First-principles data

With DFT (PBEsol), we obtain for KScO2 (space group P63/mmc) a calculated band gap of 3.70 eV.
Calculations on CaCe3Se2S2 (space group Cmmm) (superlattice with a 1 + 1 repeat) with r2SCAN meta-GGA yield a calculated band gap of 0.00 eV.